First-principles data

formula, system, method, remark, mean distance between magnesium and its coordinating neighbours [Å], d_min of Mg bonds [Å], Mg-site ECoN, maximum deviation of magnesium from its ideal crystallographic position [Å], mean distance between zinc and its coordinating neighbours [Å], d_min of Zn bonds [Å]
rock-salt MgO supercell with 1 of its 16 Mg atoms replaced by Zn, "stress-free, space group Im-3m", r2SCAN+rVV10, not checked against measurements, 2.094, 2.070, 6, 0.00, 2.122, 2.122